Computed values

## MgK2H4 (space group I4/mmm, No. 139), H self-interstitial (H_i)
r2SCAN with HSE06 band edges results
(+/−) defect level above the top of the valence band: 2.76 eV
(+/−) defect level below the bottom of the conduction band: 1.76 eV